{"compound": "SnMoO4(100)", "space_group": "I4_1md", "system": "top layer O, then SnMoO2", "method": "DFT (r2SCAN)", "outer atoms move out from slab middle (O) [Å]": -0.02}
{"compound": "BaAg2As2(101)", "space_group": "I4/mmm", "system": "top layer half a plane of Ba, then Ag", "method": "DFT (r2SCAN)", "outer atoms move out from slab middle (Ba) [Å]": -0.29}
{"compound": "ScTiRu2(110)", "space_group": "Fm-3m", "system": "top layer ScTiRu2, then ScTiRu2", "method": "DFT (r2SCAN)", "outer atoms move out from slab middle (Ru) [Å]": -0.09, "outer atoms move out from slab middle (Sc) [Å]": 0.17, "outer atoms move out from slab middle (Ti) [Å]": -0.22}
{"compound": "gamma-manganese tetraphosphide(010)", "system": "top layer 2 P, then P", "method": "DFT (r2SCAN)", "outer atoms move out from slab middle (P) [Å]": 0.06}
{"compound": "Rb2Se3(010)", "space_group": "Cmc2_1", "system": "top layer Se, then 2 Se", "method": "r2SCAN+rVV10", "outer atoms move out from slab middle (Se) [Å]": 0.07}
{"compound": "orthorhombic osmium diboride(110)", "system": "top layer B, then Os", "method": "DFT (r2SCAN)", "outer atoms move out from slab middle (B) [Å]": -0.07}
{"compound": "CuPdOSe(110)", "space_group": "P4/nmm", "system": "top layer half a plane of CuOSe, then Pd", "method": "DFT (r2SCAN)", "outer atoms move out from slab middle (Cu) [Å]": -0.84, "outer atoms move out from slab middle (O) [Å]": 0.09, "outer atoms move out from slab middle (Se) [Å]": -0.01}
{"compound": "ordered AuIn0.5Ga0.5(100)", "space_group": "P2_1/m", "system": "top layer 2 Au, then In", "method": "DFT (r2SCAN)", "outer atoms move out from slab middle (Au) [Å]": -0.12}
{"compound": "Ca2Au2Pb(201)", "space_group": "P4/mbm", "system": "top layer Au, then Ca", "method": "DFT (r2SCAN)", "outer atoms move out from slab middle (Au) [Å]": -0.36}
{"compound": "C8H2Mn2O6", "space_group": "R-3", "system": "(02-21) surface, ending in half a plane of O over O, half a plane of O, C, H, Mn, HO, Mn, HC, O, C, C2O2, 2 C, MnC, C, O, CO, 2 C, 2 C, CO, O, C, MnC, 2 C, C2O2, C, O, HC, Mn, HO, Mn, H, C, 2 O, O, O, 2 O and C", "method": "r2SCAN+rVV10", "outer atoms move out from slab middle (O) [Å]": 0.35}
{"compound": "Cs2PdBi2(130)", "space_group": "Cmcm", "system": "top layer Cs, then half a plane of Bi and Cs", "method": "r2SCAN+rVV10", "outer atoms move out from slab middle (Cs) [Å]": 0.29}
{"compound": "La2PtO2(001)", "space_group": "I4/mmm", "system": "top layer half a plane of Pt, then La", "method": "DFT (r2SCAN)", "outer atoms move out from slab middle (Pt) [Å]": -0.37}
{"compound": "BaSr2AlO4F(112)", "space_group": "I4/mcm", "system": "top layer half a plane of Ba2Sr2O2, then 2 O", "method": "DFT (r2SCAN)", "outer atoms move out from slab middle (O) [Å]": -0.17, "outer atoms move out from slab middle (Sr) [Å]": -0.18, "outer atoms move out from slab middle (Ba) [Å]": -0.26}
{"compound": "Ti6Mo2Zn(001)", "space_group": "C2/m", "system": "top layer half a plane of Zn, then Ti", "method": "DFT (r2SCAN)", "outer atoms move out from slab middle (Zn) [Å]": -0.11}
{"compound": "rock-salt ZrN", "space_group": "Fm-3m", "system": "(110) surface, ending in ZrN over ZrN", "method": "DFT (r2SCAN)", "outer atoms move out from slab middle (Zr) [Å]": -0.13, "outer atoms move out from slab middle (N) [Å]": -0.11}
{"compound": "Nb2Co21B6", "space_group": "Fm-3m", "system": "(100) surface, ending in half a plane of Nb over B", "method": "DFT (r2SCAN)", "outer atoms move out from slab middle (Nb) [Å]": -0.28}
{"compound": "IrAl4Ge(001)", "space_group": "I4_1/amd", "system": "top layer half a plane of Al, then IrGe", "method": "DFT (r2SCAN)", "outer atoms move out from slab middle (Al) [Å]": -0.38}
{"compound": "Fe3Al2Si4(001)", "space_group": "Cmcm", "system": "top layer half a plane of FeSi2, then Fe", "method": "DFT (r2SCAN)", "outer atoms move out from slab middle (Fe) [Å]": -0.18, "outer atoms move out from slab middle (Si) [Å]": -0.26}
{"compound": "Sn2H3CPO3Cl2(010)", "space_group": "P-1", "system": "top layer H, then H, HC and SnPOCl", "method": "r2SCAN+rVV10", "outer atoms move out from slab middle (H) [Å]": 0.08}
{"compound": "CoNiSi4(10-11)", "space_group": "R-3m", "system": "top layer half a plane of Ni, then Si", "method": "DFT (r2SCAN)", "outer atoms move out from slab middle (Ni) [Å]": -0.21}
{"compound": "HgSnS(001)", "space_group": "P2_1/m", "system": "top layer Hg, then S", "method": "r2SCAN+rVV10", "outer atoms move out from slab middle (Hg) [Å]": 0.11}
{"compound": "thorium diarsenide (ThAs2)", "space_group": "P4/nmm", "system": "(001) face, top layer As, then Th", "method": "DFT (r2SCAN)", "outer atoms move out from slab middle (As) [Å]": 0.07}
{"compound": "BaTeS3(100)", "space_group": "Pnma", "system": "top layer Te, then 3 S", "method": "r2SCAN+rVV10", "outer atoms move out from slab middle (Te) [Å]": -0.07}
{"compound": "Sm3Tl5(111)", "space_group": "Cmcm", "system": "top layer Sm, then Sm and 2 Tl", "method": "DFT (r2SCAN)", "outer atoms move out from slab middle (Sm) [Å]": -0.29}
{"compound": "Sc2Pd2In(201)", "space_group": "P4/mbm", "system": "top layer Pd, then Sc", "method": "DFT (r2SCAN)", "outer atoms move out from slab middle (Pd) [Å]": -0.21}
{"compound": "SrPtZn", "space_group": "Pnma", "system": "(100) surface, ending in Sr over Zn", "method": "DFT (r2SCAN)", "outer atoms move out from slab middle (Sr) [Å]": -0.13}
{"compound": "Mg2TeS", "space_group": "I-42d", "system": "(001) surface, ending in half a plane of Mg over TeS", "method": "r2SCAN+rVV10", "outer atoms move out from slab middle (Mg) [Å]": -1.55}
{"compound": "BaZn(CN2)2", "space_group": "Pbca", "system": "(100) surface, ending in Zn over N", "method": "DFT (r2SCAN)", "outer atoms move out from slab middle (Zn) [Å]": -0.59}
{"compound": "AgCd2GaS4(010)", "space_group": "Pmn2_1", "system": "top layer S, then Ag", "method": "DFT (r2SCAN)", "outer atoms move out from slab middle (S) [Å]": 0.25}
{"compound": "RbLuS2(10-14)", "space_group": "R-3m", "system": "top layer S, then RbLu", "method": "r2SCAN+rVV10", "outer atoms move out from slab middle (S) [Å]": 0.00}
{"compound": "Ca3Ge2As4(100)", "space_group": "P2_1/c", "system": "top layer Ca (out of CaGe), then half a plane of As, As, Ge (out of CaGe) and 2 Ca", "method": "DFT (r2SCAN)", "outer atoms move out from slab middle (Ca) [Å]": -0.91}
{"compound": "CuZn2InSe4", "space_group": "I-42m", "system": "(101) surface, ending in half a plane of Cu over Se", "method": "DFT (r2SCAN)", "outer atoms move out from slab middle (Cu) [Å]": -0.94}